Calculated properties

Q: What does optPBE-vdW give for the neutral S vacancy (next to 1 Hf and 2 V) in Hf2VSnS8 in P2/m, No. 10 (simulation box of 36 atoms) (remark: doubtful: the moment doesn't fit the electron count, so bands are partly filled on this k-mesh)?
A: The M_tot per cell is 1.961 μ_B and the largest on-site spin moment is 1.469 μ_B.

Q: What does LAK give for a neutral Se vacancy (site 4 of 6) in In2Ga2SSe3 in P1 (32-atom cell, from the pure elements) (remark: doubtful: it includes the strain energy of another functional's geometry)?
A: The formation energy is 2.25 eV.